First-principles data

1. dissociation of Sc(cyclo[CCHCHCHCH])* into Sc* and cyclo[CCHCHCHCH]* on the Al/Sc-terminated Al3Sc(111) surface: rev-vdW-DF2 (remark: the saddle has no imaginary mode on a rigid slab; the program warned about an electronic state; a much lower path may exist; DFT didn't follow the whole path) Sc-C distance in the transition state (breaking bond) 3.63 Å, net Bader charge on the adsorbate in the transition state -0.70 e, zero-point correction to the forward barrier -0.01 eV